First-principles data

Formula & Space group & Theory & Magnetic moment [μB/atom] \\
\hline
Ag15Au2Ir15S32 & C2/m & r2SCANh & 0.00 \\
SnSeS & F-43m & r2SCAN+rVV10 & 0.00 \\
HfPtGa & P-62c & DFT (r2SCAN) & 0.00 \\
Cs4NbAsS3 & P1 & HSE06+D3 & 0.00 \\
AgS & Pbca & r2SCAN+rVV10 & 0.00 \\
Zn2NiO4 & P4122 & r2SCAN+U & 0.00 \\
Nb2CSe2 & P-3c1 & r2SCAN+rVV10 & 0.00 \\
ZrIBr2 & Pmmn & r2SCAN+rVV10 & 0.00 \\